Computed values

a free-standing (112) film of 8 cation layers cut from tetragonal (P42/nmc) ZrO2 (indexed on a 3.6 × 3.6 × 5.2 Å cell, with 3 × (O replaced by 2 F) on each face per 37 Å² cell) was studied in r²SCAN+rVV10 (remark: not checked against measurements; it may have no barrier to the lower form; only metastable), where its surface formation energy (mean of both faces, relative to the crystal and free HF and H2O at 0 K) equals -1.1 J/m2, its relative energy (references: monoclinic P21/c bulk, free HF and free H$_{2}$O, 0 K) equals -264.3 meV per cation, its substitution energy per O replaced with 2 F, relative to the clean slab, with HF as reactant and H$_{2}$O as by-product (negative if exothermic) equals -2.361 eV, its energy relative to the most stable structure found for this film equals 2 meV per cation, its unsigned vacuum potential jump ΔV$_{vac}$ between opposite faces equals 0.00 eV and its Δ(E$_{vac}$ − E$_{VBM}$) relative to the bare film (bulk VBM, mean of the two faces) equals 3.58 eV.
Within LDA on r²SCAN+rVV10 geometries, a free-standing (111) slab of monoclinic (P21/c) HfO$_{2}$ with 5 cation layers (surface loading of 1 HCl for every 49 Å² of each face) (remark: not checked against measurements) is found to have a surface formation energy (mean of both faces, relative to the crystal and free HCl at 0 K) of 0.9 J/m2, an E$_{rel}$ w.r.t. monoclinic P21/c bulk and HCl(g) at 0 K of 276.7 meV per cation and a ΔE$_{ads}$ per HCl vs. the bare slab (exothermic if negative) of -2.219 eV.